First-principles data

r²SCAN gives Fe7Co24Pd in Pm-3m a V/N of 11 Å³/atom. r²SCAN predicts that the (100) surface of Ni7Ge4 in Cmcm (no spin) has a specific surface energy of 1.5 J m-2. r²SCAN predicts that a (0001)-oriented surface of lanthanum nickel aluminum silicide (La2NiAl6Si4) in R-3m, #166 (spin-unpolarized) has a specific surface energy of 1.0 J m-2. HSE06 gives lutetium titanium tantalum oxide (LuTiTaO6) in P2_1/c, #14 a calculated band-gap energy of 5.2 eV. r2SCAN+U predicts that Mn5O8 in C2/m has a density of 4.89 g/cm³ and an energy relative to competing phases of 0 meV/atom. In experiments on it, the density is 4.85 g/cm³ (monoclinic, 293 K). r2SCANh predicts that ordered BeSn0.125Ge0.875As0.5P1.5 in P1, #1 has a calculated E_g^SOC of 1.47 eV, a density of 3.90 g/cm³ and an energy relative to competing phases of 15 meV/atom. G₀W₀@r2SCAN predicts that rhombohedral perovskite praseodymium aluminate (start: r²SCAN) (remark: 4f levels left out) has a G0W0-corrected r2SCAN minimum direct band gap of 6.50 eV and an E_g,dir − E_g (G0W0 on r2SCAN) of 0.12 eV. r²SCAN gives Na3Mg2SbS6 in C2/m a shear modulus G of 34 GPa and a modulus of elasticity in tension of 83 GPa. r2SCAN+rVV10 predicts that Mg3Si2O5(OH)4 in P31m has a shear modulus G of 36 GPa and a modulus of elasticity in tension of 93 GPa. Measurements on Mg3Si2O5(OH)4 (chrysotile) find a Young's modulus of 162 GPa (natural asbestos fibre). r²SCAN gives a ZnAg2SiTe4(102) slab in I-42m, #121 (remark: on (102), with the saddle 0.53 eV below the gas) a r2SCAN activation energy for H2O dissociation from the gas phase of 0.00 eV. RPBE predicts that a (301)-oriented surface of Li-Pd-Zn compound LiPd6Zn2 in P4_2/mnm, #136 has a RPBE adsorption energy of H of -0.44 eV, an OOH adsorption energy (RPBE) of 3.463 eV and a ΔE(*H) − ΔE(*OOH) (GGA-RPBE) of -3.90 eV. r²SCAN predicts that a (130)-oriented surface of Pd-Zn-In compound PdZnIn in Cmcm, #63 (remark: on (130), O next to In and Zn, H to Pd and Zn) has an E_FS(H2O dissociation, adjacent fragments, r²SCAN) of -0.25 eV. r2SCAN+U gives orthorhombic La2CoO4 in Cmce a shear modulus G of 62 GPa and a modulus of elasticity in tension of 162 GPa. r²SCAN predicts that PaPt3 in P63/mmc (face: (0 0 1), rich: Pt) has a (001) surface energy γ for the lowest-energy termination at the platinum-rich limit of 1.45 J m-2 and a work function of the energetically preferred (001) termination in the platinum-rich limit of 4.40 eV. r²SCAN gives a LaGeBi(131) slab in Cmcm, #63 a work function φ of 3.6 eV. RPBE gives a (0001)-oriented surface of Hf-Zr-Ti compound Hf2Zr3Ti in P-6m2, #187 (slab: large) a RPBE adsorption energy of H of -1.00 eV, an OH adsorption energy (RPBE) of -2.35 eV and a ΔE(*H) − ΔE(*OH) (GGA-RPBE) of 1.35 eV.